Simulation summary

With HSE06, we obtain for YRhC2 [Amm2] (+2% [010] uniaxial strain) a near-Fermi-level density of states (DOS, window half-width ≈ 0.2 eV) of 0.123 states/eV per atom, a strain energy per atom of 3.661 meV atom⁻¹ and a uniaxial stress (tension positive) of 4.290 GPa. Calculations on PtAu2 [C2/m] with r2SCAN+SOC yield a near-Fermi-level density of states (DOS, window half-width ≈ 0.2 eV) of 0.485 states/eV per atom. Calculations on Sc2SnAs [R-3m] with r2SCAN yield a near-Fermi-level density of states (DOS, window half-width ≈ 0.2 eV) of 0.345 states/eV per atom, an average band velocity magnitude at EF of 5.357 10⁵ m/s, an orientationally averaged unscreened plasma frequency of 3.603 eV, a mean ρ0 × λ over crystal directions of 22.38 10⁻¹⁶ Ω m² and an in-plane ρλ product of 17.79 10⁻¹⁶ Ω m². With HSE06, we obtain for ErSeF [P4/nmm] a near-Fermi-level density of states (DOS, window half-width ≈ 0.2 eV) of 1.201 states/eV per atom, a DOS spin polarization near EF of -90.04 % and a maximum site-projected spin moment of 2.738 Bohr magnetons. With WC, we obtain for TaGeP [P4/nmm] a near-Fermi-level density of states (DOS, window half-width ≈ 0.2 eV) of 0.247 states/eV per atom. With TM, we obtain for HfZrAg2Cu2Al2 [P-4m2] (keeping the HfZrPd2Cu2Al2 lattice) a near-Fermi-level density of states (DOS, window half-width ≈ 0.2 eV) of 0.334 states/eV per atom. Calculations on Ti2VC [P63/mmc] with LDA (VWN) yield a near-Fermi-level density of states (DOS, window half-width ≈ 0.2 eV) of 1.128 states/eV per atom. With PBEsol, we obtain for Ir2Cu2Ni [R-3m] (on the lattice of Ir2Cu2Pd) a near-Fermi-level density of states (DOS, window half-width ≈ 0.2 eV) of 0.946 states/eV per atom, a DOS spin polarization near EF of -13.01 % and a maximum site-projected spin moment of 0.287 Bohr magnetons.